Au substituting for Co in monoclinic Pd3CoSi4 (space group No. 6) (1 out of 4) was studied in DFT-LDA (remark: doubtful: it includes the strain energy of another functional's geometry), where its substitution energy equals 1.59 eV.